Simulation summary

| Crystal | Symmetry | System | Method | Remark | Lowest stable charge [e] |
|---|---|---|---|---|---|
| ordered Ga<sub>0.75</sub>Al<sub>0.25</sub>P | P-43m | Pd on the Ga site (Pd<sub>Ga</sub>), atomically ordered alloy | r²SCAN with HSE06 band edges | a charge may not be stable | -3 |
| rhombohedral molybdenum disulfide | - | Be on the Mo site (Be<sub>Mo</sub>) | r²SCAN+rVV10 with HSE06 band edges | a lower state may be missing; a further charge may be stable | -2 |
| ordered Ga<sub>0.125</sub>Al<sub>0.875</sub>N | Cm | Au on the Ga site (Au<sub>Ga</sub>), atomically ordered alloy | DD-RSH-CAM | a further charge may be stable | -2 |
| Zn4SeS3 | P-43m | Pt on Zn's site, an ordered alloy | DD-RSH-CAM | a further charge may be stable | -2 |
| CdI2-type hafnium disulfide | - | B on the S site (B<sub>S</sub>) | DD-RSH-CAM | a charge may not be stable; a further charge may be stable | -3 |
| α-GeSe | Pnma | Ta on Ge's site | DD-RSH-CAM | a further charge may be stable | -1 |
| fluorite calcium fluoride | - | Au on the Ca site (Au<sub>Ca</sub>) | DD-RSH-CAM | a further charge may be stable; this method missed its lab check | -4 |
| orthorhombic perovskite lead zirconate | Pbam | Mo on the Zr site (Mo<sub>Zr</sub>) | DFT-HSE06 | a charge may not be stable; a further charge may be stable | -3 |
| tetragonal PbTiO3 | P4mm | Mn on Ti's site | r²SCAN with HSE06 band edges | this method missed its lab check | -2 |
| zinc-blende ZnS | F-43m | P on Zn's site | DFT-HSE06 | a charge may not be stable | -2 |
| ordered Hf<sub>0.5</sub>Zr<sub>0.5</sub>O<sub>2</sub> | P2<sub>1</sub> | Rh on the Zr site (Rh<sub>Zr</sub>), atomically ordered alloy | r²SCAN with HSE06 band edges | - | -5 |
| ordered In<sub>0.5</sub>Al<sub>0.5</sub>P | P-4m2 | Mg interstitial (Mg<sub>i</sub>) | DFT-HSE06 | a further charge may be stable; a lower state may be missing; the guest may have taken a host atom's site; this method missed its lab check | 0.00 |